DFT results

Within MACE-MPA-0 (machine-learned potential), Ni<sub>2</sub>ZrGe<sub>2</sub> in I4/mmm, No. 139 is found to have a B<sub>0</sub> of 153 GPa.

HfCuAl in P4/nmm, No. 129 was studied in PBEsol, where its B<sub>0</sub> equals 122 GPa.

Within HSE12s, MoPt<sub>2</sub>Au in P4/mmm, No. 123 is found to have a B<sub>0</sub> of 230 GPa.

Within PBEsol, ordered HfIn<sub>0.5</sub>Ga<sub>0.5</sub> in P4/mmm, No. 123 is found to have a B<sub>0</sub> of 114 GPa.

Ni<sub>3</sub>Zn<sub>3</sub>Ga in R-3m, No. 166 was studied in PET-OMat-S (machine-learned potential), where its B<sub>0</sub> equals 126 GPa.

Within SOGGA11, IrPTe in P213 is found to have a B<sub>0</sub> of 185 GPa.

Within PET-OMAD-S (machine-learned potential), Y<sub>2</sub>Pt<sub>3</sub>PdAl<sub>2</sub> in P3m1, No. 156 is found to have a B<sub>0</sub> of 126 GPa.

AlGeO<sub>3</sub> in P-31m, No. 162 was studied in PET-MAD-S 1.6 (machine-learned potential), where its B<sub>0</sub> equals 134 GPa.

SrAgPdSi2 in I-4m2 was studied in PBEsol, where its B<sub>0</sub> equals 98 GPa.

GaAl4P2As3 in Imm2 was studied in GFN1-xTB (tight binding), where its B<sub>0</sub> equals 66 GPa.

NaAu3TiS4 in P-43m was studied in PBEsol, where its B<sub>0</sub> equals 52 GPa.

ordered IrNiGe<sub>0.5</sub>Si<sub>0.5</sub> in P4mm, No. 99 was studied in MACE-MPA-0 (machine-learned potential), where its B<sub>0</sub> equals 222 GPa.

Experiment gives InP (zincblende, F-43m) a bulk modulus of 71.1 GPa (300 K, derived from measured elastic constants, ultrasonic wave velocity). indium phosphide in P4<sub>2</sub>/mnm, No. 136 was studied in r²SCAN, where its B<sub>0</sub> equals 63 GPa.

Mn3VSe8 in P-3m1 was studied in rVV10, where its B<sub>0</sub> equals 39 GPa.

ScAu2AgGa2 in P-3m1 was studied in PBEsol, where its B<sub>0</sub> equals 115 GPa.

CaIn2PbI6 in R3 was studied in PBEsol, where its B<sub>0</sub> equals 18 GPa.